Simulation summary

## ThUAl4 (F-43m, #216)
GGA-PBE results
maximum magnetic moment on an individual atom: 2.37 μB
μ_0M_s: 0.00 T
abs((N_↑ − N_↓)/(N_↑ + N_↓)) at E_F: 0.0 %
E(lowest non-FM order) − E(FM): -15 meV per magnetic atom